When NiPdCaP2 (space group #119) (+2.4% uniaxial strain along [001]) is calculated with DFT-r2SCAN, the mean transverse normal strain is -0.763 %.
We ran DFT (LDA) on NaSe2F2 (space group C2/m) and found that its elastic Debye temperature θD is 244.5 K.
When CsRbAu2 (space group P4/mmm) is calculated with OFR2, the formation enthalpy is -0.24 eV/atom.
When Nb2Ni (space group I4/mcm) is calculated with DFT-PBEsol, the bulk elastic modulus is 208 GPa.
We ran DFT-HSE06 on Rh2Zr2AsP (space group #115) and found that its calculated energy gap is 1.77 eV.
We ran DFT-HSE06 on Y4Bi3Sb (space group Cmmm) (remark: without LO-TO splitting) and found that its highest optical phonon frequency at Γ is 178 1/cm.
When AgAuZrMg (space group #216) is calculated with WC, the formation enthalpy is -0.44 eV/atom.
We ran DFT-HSE06 on BeHg3S4 (space group I-42m) (+0.5% biaxial strain in the (001) plane) and found that its calculated energy gap is 1.38 eV.
When MgTiZn (space group P4/nmm) (on the lattice of MgHfZn) is calculated with MACE-MPA-0 (machine-learned potential) (remark: doubtful: it relaxed to a cell whose proportions differ from the given one's by over 8%; without LO-TO splitting), the highest optical phonon frequency at Γ is 221 1/cm.
We ran DFT-PBEsol on Cr8Al3B (space group P422) (on the lattice of W8Al3B) and found that its lowest ω_opt(Γ) (< 0 if imaginary) is 87.03 1/cm.
When AlCdInSc (space group #47) is calculated with DFT-r2SCAN, the lowest ω_opt(Γ) (< 0 if imaginary) is 86.17 1/cm.
When PdRhAs (space group #216) is calculated with DFT-r2SCAN, the cell volume per atom is 16.0 Å^3/atom.
When PtSn2S4Se2 (space group #12) is calculated with r2SCAN+D3(BJ), the lattice parameter a is 13.06 angstrom, the lattice parameter b is 3.684 angstrom, the c is 8.848 angstrom, the density ρ is 5.813 g/cc, the average distance from each atom to its closest neighbor is 2.483 angstrom and the angle β between the conventional lattice vectors a and c is 105.4 °.
We ran r2SCAN+D3(BJ) on CuSiSO2 (space group #26) (at 4 GPa) and found that its (V − V0)/V0 is -8.178 %.
When CdPb3Se2Te2 (space group #160) is calculated with DFT-PBEsol (remark: doubtful), the electron effective mass m* is 0.20 m0.
We ran DFT-HSE06 on ZnRu2P (space group #123) and found that its calculated energy gap is 0.00 eV.
When W2Ta (space group Cmmm) is calculated with PET-OMat-S (machine-learned potential), the lowest ω_opt(Γ) (< 0 if imaginary) is 116.2 1/cm.
When TiGeO4 (space group #65) is calculated with DFT-r2SCAN, the cell volume per atom is 9.9 Å^3/atom.
We ran DFT-HSE06 on ZrTiSSe3 (space group #156) (on the lattice of TiPtSSe3) (remark: doubtful) and found that its calculated energy gap is 0.24 eV.
We ran DFT-HSE06 on CdAgCsO2 (space group #12) and found that its formation enthalpy is -0.76 eV/atom.
We ran RPA@r2SCAN on WMoTaC3 (space group P-6) and found that its formation enthalpy is -0.21 eV/atom.
We ran r2SCAN+D3(BJ) on La3N2 (space group R-3m) and found that its density ρ is 6.507 g/cc, its average distance from each atom to its closest neighbor is 2.516 angstrom, its lattice parameter a is 3.678 angstrom, its c is 29.06 angstrom and its mean first-shell distance ⟨R⟩ for the La site is 2.583 angstrom.
We ran HSE06+BSE on w-boron nitride (+1.5% shear strain between [11-20] and [1-100]) and found that its binding energy of the first direct exciton is 0.523 eV and its refractive index at λ = 589 nm from the Bethe–Salpeter equation is 2.199. As measured, unstrained BN (hBN, P63/mmc) has an exciton binding energy of 149 meV (single crystal, optical absorption and cathodoluminescence). As measured, unstrained BN (zincblende, F-43m) has a refractive index of 2.1 (300 K).
We ran DFT (LDA) on Rh2Cr (space group #194) (-1% biaxial strain in the (11-20) plane) and found that its cell volume per atom is 12.4 Å^3/atom.
When Hg3PbTe4 (space group #215) is calculated with PET-MAD-S 1.6 (machine-learned potential), the longitudinal acoustic velocity (polycrystalline average) is 2.405 km/s, the transverse sound velocity vt of the polycrystalline aggregate is 0.771 km/s and the elastic Debye temperature θD is 77.45 K.
When β-TaNO (space group #14) is calculated with PET-MAD-S 1.6 (machine-learned potential), the orientation-averaged phonon thermal conductivity at 300 K is 22.20 W/mK and the orientation-averaged phonon thermal conductivity at 300 K for isotopically pure material is 22.21 W/mK.
We ran DFT-HSE06 on HgBa2 (space group #139) (remark: without LO-TO splitting) and found that its highest optical phonon frequency at Γ is 84 1/cm.
When InAlRaTe4 (space group #23) (-1.2% uniaxial strain along [100]) is calculated with PET-MAD-S 1.6 (machine-learned potential), the cell volume per atom is 39.1 Å^3/atom.
We ran DFT-r2SCAN on Zn3Ge (space group #221) (on the lattice of Cu3Ge) and found that its bulk resistivity at room temperature is 3.8 μΩ-cm.
When Hg4MgS4Se (space group #160) (+0.8% biaxial strain in the (0001) plane) is calculated with DFT-r2SCAN, the cell volume per atom is 26.3 Å^3/atom.
We ran vdW-DF3-opt2 on AlFe4VSi2 (space group #166) (-2.25% biaxial strain in the (10-10) plane) and found that its cell volume per atom is 10.5 Å^3/atom.
When Sn2MnTiO8 (space group #71) is calculated with PBEsol+SOC, the magnetization M is 0.25 μB/atom.